Simulation summary

With r²SCAN, we obtain for SrCaSn in #62 a shear modulus of 22 GPa and a Young's modulus of 53 GPa. With r²SCAN, we obtain for Ti2Mo4Si5 in #72 a shear modulus of 113 GPa and a Young's modulus of 288 GPa. With r²SCAN, we obtain for KGeON in Pca21 a shear modulus of 38 GPa and a Young's modulus of 100 GPa. With r²SCAN, we obtain for Zr6GaC4 in Cmcm a shear modulus of 122 GPa and a Young's modulus of 297 GPa.